| Crystal | Symmetry | System | Method | Remark | Total magnetic moment per cell [Bohr magnetons] | Maximum local spin moment [Bohr magnetons] |
|---|---|---|---|---|---|---|
| La3CrAlS7 | P63, no. 173 | neutral lanthanum self-interstitial (La_{i}), 24-atom cell | GGA-PBEsol | doubtful: the moment doesn't fit the electron count, so bands are partly filled on this k-mesh | 0.821 | 1.776 |